DFT (PBEsol) run on WTeO6 in P4/mmm finished: volume = 14 Å³ per atom